Within PBEsol, P_Cu in distrontium cuprate (Immm, no. 71) (on 1 of 5 sublattice sites) is found to have a ΔE_sub of -1.55 eV. Neutral V_Cs in Cl6Cs2LiTl (Fm-3m, no. 225) (supercell size: 30 atoms) was studied in HSE06, where its calculated widest band gap in the vicinity of the Fermi level equals 3.525 eV, its calculated HOMO-LUMO energy gap ΔE_HL equals 0.000 eV and its highest spin magnetic moment among all atomic sites equals 0.073 μB. Within r2SCAN+SOC, Cl_B in B2GaMg2Rh5 (P4/mbm, no. 127) (on 1 of 8 sublattice sites) is found to have a density of electronic states g(E) within roughly 0.4 eV on either side of the Fermi level of 0.287 states/eV per atom. Within HSE12, C4MoSiTi2 (P3m1, no. 156) is found to have a density of electronic states g(E) within roughly 0.4 eV on either side of the Fermi level of 0.242 states/eV per atom.